Computed values

MgC2 in P42/mnm, (110)-oriented surface, 13.9 Å thick
functional: MGGAC
computed band gap: 3.04 eV

MoSi2-type Ti2Pd
functional: PBEsol+DMFT
computed band gap: 0.00 eV

NiAlP in F-43m, (110) surface, 7.7 Å film
functional: HSE
computed band gap: 0.00 eV

FeIr2Ga4 in C2/m
functional: HISS
computed band gap: 0.00 eV